DFT results

| Formula | Symmetry | Case | Method | Remark | Result |
|---|---|---|---|---|---|
| Cd₂SnGeO₆ | R3, No. 146 | - | SevenNet-l3i5 (machine-learned potential) | - | atomic volume 12.7 Å³/atom |
| InGa2AlO6 | Cm | +0.75% biaxial strain in the (010) plane | HSE06@PBE | - | calculated lowest direct band-gap energy E_dir 3.561 eV |
| Cr4GaTlC2 | P-6m2 | - | PBEsol | - | atomic volume 11.7 Å³/atom |
| ZrMo₂Cr | P2/m, No. 10 | - | rSCAN | - | DOS within ~0.2 eV of E_F 0.788 states/eV per atom; average band velocity magnitude at E_F 4.750 10⁵ m/s |
| PtAl₂ (platinum dialuminide) | I4/mmm, No. 139 | - | LDA | - | DOS within ~0.2 eV of E_F 0.242 states/eV per atom; average band velocity magnitude at E_F 9.697 10⁵ m/s |
| La₂TiFeO₆ | R3̄, No. 148 | ε_biax = -2% in the (0001) plane | MS2 | - | maximum local spin moment 0.084 Bohr magnetons |
| W4SeS7 | R3m | -1% biaxial strain in the (0001) plane | GFN1-xTB (tight binding) | - | atomic volume 16.8 Å³/atom |
| AuAlSe2 | Pmn21 | - | PBE+D3(BJ) | - | maximum first-shell bond length around selenium 2.610 Å |
| LiNO3 | R-3c | - | HSE06@PBE | - | calculated lowest direct band-gap energy E_dir 5.602 eV |
| Ga₅AlAs₆ | R3, No. 146 | - | PBE+D4 | - | hole effective mass m_h* harmonically averaged over directions 0.075 mₑ |
| HgZnGa4S8 | C2 | - | PBE | - | a-axis lattice constant 12.43 Å; cell parameter along the b axis 5.263 Å; c 10.52 Å; density ρ 4.262 g/cm³; mean nearest-neighbor separation 2.340 Å; conventional unit cell angle β 114.9 ° |
| LuScF₆ | P3̄m1, No. 164 | - | WC | doubtful | m_e* 6.78 mₑ |